First-principles data

Q: What does r²SCAN give for Si_Co× (next to 3 Ge, 8 Ni and 2 Si) in ordered CoNi3Si0.5Ge1.5 (Pm) (24-atom supercell)?
A: The electronic DOS in a window of about ±0.4 eV centered on the Fermi energy is 0.455 states/eV per atom.

Task: estimate the r²SCAN result for Fe_i× in Cr2FeKO8 (C2/m) (36-atom supercell) (remark: not the ground state; doubtful).
Answer: greatest distance moved by any host atom 0.636 Å

Q: What does r²SCAN+D3(BJ)-ATM give for V_Ta× in Si2TaZr3 (Fmm2) (36-atom supercell)?
A: The electronic DOS in a window of about ±0.4 eV centered on the Fermi energy is 0.513 states/eV per atom.

Task: estimate the PBEsol result for As substituting for Al (next to 9 Al and 3 Mo) in MoAl5 (R-3c) (1 in 40).
Answer: electronic DOS in a window of about ±0.4 eV centered on the Fermi energy 0.289 states/eV per atom

Task: estimate the PBEsol result for plutonium tribromide (PuBr3) (P63/m) (remark: doubtful).
Answer: theoretical bandgap energy 0.0 eV

Q: What does PBEsol give for In_Ge in ordered Ge0.125Si0.875 (Pmn21) (1 out of 4) (remark: doubtful)?
A: The substitutional energy is 1.2 eV.

Task: estimate the MACE-MPA-0 (machine-learned potential) result for Fe7Ir (I4/mmm).
Answer: lowest zone-center optical phonon frequency (negative if imaginary) 127.6 cm^-1

Q: What does PET-MAD-S 1.6 (machine-learned potential) give for the (110) surface of Nb2IrPd (P4/mmm) (7.9 Å film)?
A: The surface energy σ is 2.4 J/m2.

Q: What does r²SCAN give for AlC4Ga2GeTa8 (Imm2)?
A: The formation enthalpy is -0.6 eV/atom.

Q: What does BEEF-vdW give for Mg_Ir× in InIr2Mg (P4/mmm) (32-atom supercell)?
A: The electronic DOS in a window of about ±0.4 eV centered on the Fermi energy is 0.301 states/eV per atom.

Q: What does rVV10 give for V_Ga× (site 1 of 6) in ordered In0.25Ga0.75Te0.25Se0.75 (P1) (32-atom supercell)?
A: The theoretical E_gap (HOMO-LUMO) is 0.000 eV.

Q: What does r²SCAN give for Si_Sn× in CSi10Sn (Pm) (72-atom supercell)?
A: The average outward breathing displacement of the defect's nearest neighbours is -0.203 Å and the greatest distance moved by any host atom is 0.213 Å.

Task: estimate the r²SCAN result for V_Ba× (site 1 of 2) in Ba4MnO8Ta (Cmmm) (28-atom cell, chemical potentials of the pure elements).
Answer: E_form 6.1 eV

Task: estimate the HSE06 result for V_Te× (next to 4 Ni) in AuNi5Te8 (I-4m2) (28-atom cell, chemical potentials of the pure elements) (remark: doubtful: it includes the strain energy of another functional's geometry).
Answer: E_form 1.4 eV

Task: estimate the SG4 result for V_Pt× (5-fold site) in Ca2PdPt3Si4 (C222) (30-atom supercell).
Answer: electronic DOS in a window of about ±0.4 eV centered on the Fermi energy 0.445 states/eV per atom

Q: What does HSE06 give for Fe_Ru in CoRuTaZn (F-43m) (1 out of 8)?
A: The electronic DOS in a window of about ±0.4 eV centered on the Fermi energy is 0.070 states/eV per atom.

Task: estimate the HSE06 result for the (100) surface plane of HfN5Nb4 (I4/m) (10.5 Å thick).
Answer: WF 3.1 eV

Q: What does r²SCAN+D3(BJ) give for Ir_Se (site 3 of 3) in zirconium triselenide (ZrSe3) (P21/m) (1 out of 24)?
A: The electronic DOS in a window of about ±0.4 eV centered on the Fermi energy is 0.119 states/eV per atom, the near-EF spin polarization is -28.00 %, the total spin magnetic moment of the cell is 1 μ_B and the largest local spin magnetic moment μ_spin is 0.833 μ_B.

Task: estimate the LDA result for B_C (next to 4 Si) in ordered Ge1.5Si5.5C (P1) (1 out of 4).
Answer: electronic DOS in a window of about ±0.4 eV centered on the Fermi energy 0.105 states/eV per atom

Task: estimate the r²SCAN result for VCoAs (Pnma).
Answer: theoretical bandgap energy 0.0 eV

Task: estimate the PBEsol result for a thin (110)-oriented layer of Ge4Pd2Sr3 (ca. 8 Å thick, in the ordered crystal's own setting, outermost Pd sites occupied by Pt).
Answer: theoretical bandgap energy 0.0 eV

Q: What does PBEsol give for In_Si (4-fold site) in Co3Si7 (Im-3m) (1 out of 28) (remark: doubtful)?
A: The substitutional energy is 1.0 eV.

Q: What does PBEsol give for the (010) surface plane of ordered In0.25Al0.75As0.75Sb0.25 (Cm) (10.4 Å thick)?
A: The valence band maximum below the vacuum level is 5.1 eV.

Q: What does SevenNet-0+D3(BJ) (machine-learned potential) give for P substituting for O (next to 2 Ge and 1 Si) in GeSiO4 (Cmmm) (1 in 32)?
A: The substitutional energy is 7.4 eV.